Computed values

r2SCAN+rVV10 with HSE06 band edges predicts that Pbcm CaNb2O4(100) on Fm-3m CaSe(100) has a VBM of the film relative to the substrate of 1.95 eV and a CBM of the film relative to the substrate of 1.20 eV.
r2SCAN+rVV10 with HSE06 band edges gives P213 CoSi(110) on P4/nmm BaHBr(001), fit 2 (remark: this method failed a lab check: a barrier's change between two metals on one substrate) a φ_Bn of 2.37 eV and a φ_Bp of 1.71 eV.
r2SCAN predicts that Hf3TiO8 (P-1, No. 2) has a V/N of 11.1 Å³ per atom.
r2SCAN gives an erbium arsenide/indium phosphide (001) Schottky contact an interfacial energy per unit area (γ_int) of -0.0398 J/m².
r2SCAN+rVV10 with HSE06 band edges gives P42/nmc HfO2(100) on R-3c TeO3(11-20), fit 2 a VBM of the film relative to the substrate of 1.44 eV and a CBM of the film relative to the substrate of 4.60 eV.
HSE06 + spin-orbit coupling gives the junction between indium phosphide and Hg0.5Cd0.5S0.8125Te0.1875 on InP(110) a VBM of the first layer relative to the second layer of 0.0489 eV, a computed bandgap of the first layer of 1.38 eV and a computed bandgap of the second layer of 0.822 eV.
r2SCAN+rVV10 gives R-3 MgPSe3(0001) on P63mc ZnO(0001)A an ideal work of separation (W_sep) of 1.20 J/m², a shortest nearest-neighbour distance across the interface of 1.62 angstrom and an interfacial dipole of 0.524 eV.
a dielectric-dependent hybrid + spin-orbit coupling gives the junction between β-AlGaO3 and β-Al0.75In0.25GaO3 on β-Ga2O3(010) (remark: this method failed a lab check: barrier for holes) a VBM of the first layer relative to the second layer of -0.0256 eV.
r2SCAN+rVV10 gives a vanadium(110)/hafnium oxide (−111) (baddeleyite type) stack a film–substrate separation of 1.29 angstrom.
r2SCAN+rVV10 gives tetragonal barium calcium tungstate (001) on orthorhombic strontium stannate (010) an ideal work of separation (W_sep) of 2.84 J/m², a shortest nearest-neighbour distance across the interface of 2.00 angstrom and an interfacial dipole of -2.23 eV.
r2SCAN+rVV10 with HSE06 band edges predicts that Fd-3m C(110) on Imma Zn2SnO4(100) [spinel (110)] has a VBM of the film relative to the substrate of 1.19 eV and a CBM of the film relative to the substrate of 3.68 eV.
r2SCAN gives the Mg3Sn/a-HfO2 interface (remark: a learned potential made the glass) a vacuum work function of the separated metal slab of 3.50 eV.
HSE06 + spin-orbit coupling gives the junction between In0.1875Al0.5Ga0.3125N and gallium nitride on ZnO(0001) (remark: this method failed a lab check: barrier for holes) a VBM of the first layer relative to the second layer of -0.206 eV.
r2SCAN+rVV10 with HSE06 band edges predicts that the cubic potassium magnesium fluoride (100)/tetragonal AlGaAs2(100) [zincblende (110)] heterojunction, coincidence cell 4 has a VBM of the film relative to the substrate of -4.98 eV and a CBM of the film relative to the substrate of 3.07 eV.
r2SCAN+rVV10 predicts that Fdd2 Sr3P4(110) on F-43m InP(100) has a shortest nearest-neighbour distance across the interface of 2.17 angstrom.
r2SCAN+rVV10 with HSE06 band edges gives the zircon-type zirconium silicate (110)/γ-Li3PO4(100) heterojunction a VBM of the film relative to the substrate of -0.654 eV and a CBM of the film relative to the substrate of -2.13 eV.
r2SCAN+rVV10 gives molybdenum disulfide monolayer supported on platinum(110) a W_ad (unrelaxed) of 1.82 J/m², a vertical separation d_z at the interface of 2.17 angstrom, a contact work function of 5.41 eV and a shift of the vacuum level caused by the 2D overlayer of -0.368 eV.
r2SCAN predicts that Na2Cd3F8 (R-3m, No. 166) has an ion-clamped dielectric constant (r²SCAN) of 2.09.
r2SCAN+rVV10 with HSE06 band edges gives P21/m Zn3Mo2O9(10-2) on R-3c Al2O3(01-12), fit 2 a VBM of the film relative to the substrate of 0.413 eV and a CBM of the film relative to the substrate of -3.38 eV.
r2SCAN+rVV10 with HSE06 band edges predicts that a film of rhombohedral bismuth(0001) on cubic SiGe(110) (remark: this method failed a lab check: a barrier's change between two metals on one substrate) has a φ_Bn of 0.823 eV and a φ_Bp of 0.185 eV.
r2SCAN+rVV10 predicts that two-layer Lu2CCl2 (remark: this method failed a lab check: normal stiffness) has a normal stiffness per unit area of 49.6 GPa/nm.
r2SCAN+rVV10 predicts that hexagonal Zr5Al3C(10-11) on silicon carbide (110) (F-43m) has a shortest nearest-neighbour distance across the interface of 1.89 angstrom and an interfacial dipole of -1.56 eV.
a dielectric-dependent hybrid + spin-orbit coupling gives the junction between YLuO3 and strontium zirconate on BaSn0.5Ti0.5O3(001) a VBM of the first layer relative to the second layer of 0.954 eV, a computed bandgap of the first layer of 6.36 eV and a computed bandgap of the second layer of 5.91 eV.
r2SCAN+rVV10 predicts that orthorhombic scandium(III) sulfide (001) on B1 magnesium oxide (100) has an ideal work of separation (W_sep) of 0.635 J/m², a shortest nearest-neighbour distance across the interface of 2.13 angstrom and an interfacial dipole of 1.63 eV.
r2SCAN+rVV10 predicts that an indium(101)/wurtzite-structured beryllium oxide (11−20) stack has a film–substrate separation of 3.12 angstrom.
r2SCAN+rVV10 gives C2/c Nb2O5(100) on P63mc AlN(11-20) an ideal work of separation (W_sep) of 2.67 J/m², a shortest nearest-neighbour distance across the interface of 1.81 angstrom and an interfacial dipole of 1.23 eV.
r2SCAN predicts that a palladium/aluminum phosphide (110) Schottky contact has an interfacial energy per unit area (γ_int) of -1.65 J/m².
r2SCAN+rVV10 predicts that rhombohedral Ge4As2Te7(0001) on cubic gallium arsenide (111)B has an ideal work of separation (W_sep) of 0.487 J/m², a shortest nearest-neighbour distance across the interface of 2.65 angstrom and an interfacial dipole of -0.696 eV.
r2SCAN+rVV10 with HSE06 band edges gives monolayer Bi2Te2Se stacked on monolayer MoTeS (remark: this method failed a lab check: barrier for holes) a VBM of the bottom layer relative to the top layer of -0.535 eV.
r2SCAN with HSE06 band edges predicts that a niobium/SiGe(110) Schottky contact has a φ_Bn of 0.596 eV and a φ_Bp of 0.439 eV.
r2SCAN+rVV10 with HSE06 band edges gives P-6m2 NbN(10-10) on F-43m GaSb(110) (remark: this method failed a lab check: a barrier's change between two metals on one substrate) a φ_Bn of 0.181 eV and a φ_Bp of 0.433 eV.
r2SCAN with HSE06 band edges predicts that the Ta3Nb/a-HfO2 interface (remark: a learned potential made the glass; doubtful) has a φ_Bp of 4.14 eV.